Simulation summary

| formula | system | theory | remark | initial-state O 1s binding energy relative to the average for oxygen in the defect-free film [eV] | ΔEB(O 1s, initial state) with respect to the same site in the defect-free cell [eV] |
|---|---|---|---|---|---|
| InGaZnO₄ in a low-density amorphous state at 5.24 g/cm³ | O atom (bonded to 2 Ga and 1 Zn; 2.65 Å from the defect) at an O vacancy (charge 0; the missing O was bonded to 2 Ga and 1 Zn; nearest metals Ga at 1.6 Å, Ga at 1.7 Å, Zn at 2.6 Å, Ga at 3.3 Å and Zn at 3.5 Å) | r²SCAN | not checked against measurements; a learned potential made the glass; with the core hole its sign may differ | -0.20 | 0.09 |